First-principles data

Calculations on In4Ga5Sn2 (P2/m) with DFT-r2SCAN yield a formation energy of 0.11 eV per atom.
With DFT-r2SCAN, we obtain for Na3Ca2NbO6 (Fddd) a formation energy of -2.71 eV per atom.
With DFT-r2SCAN, we obtain for La3NiPt2ZnSn2 (Amm2) a formation energy of -0.93 eV per atom.
Calculations on Mn2I5Cl (Pm) with r²SCAN+U+rVV10 yield a formation energy of -0.63 eV per atom.
With DFT-r2SCAN, we obtain for Sr2MgIn7 (P-4m2) a formation energy of -0.42 eV per atom.
With DFT-r2SCAN, we obtain for Sc3PdPt2 (P4/mmm) a formation energy of -1.18 eV per atom.
With r²SCAN+U+rVV10, we obtain for KMnIn2Cl5 (Cmc2_1) a formation energy of -1.43 eV per atom.
With DFT-r2SCAN, we obtain for V12MnGa3 (Pmmm) a formation energy of -0.21 eV per atom.
Calculations on RaPaO2N (P4/mmm) with DFT-r2SCAN yield a formation energy of -2.91 eV per atom.
With DFT-r2SCAN, we obtain for Zr2AgIn (P4/mmm) a formation energy of -0.22 eV per atom.
With DFT-r2SCAN, we obtain for LuNi4Cd (F-43m) a formation energy of -0.34 eV per atom.
Calculations on tetragonal Tl-2201 with r²SCAN+U yield a formation energy of -1.67 eV per atom.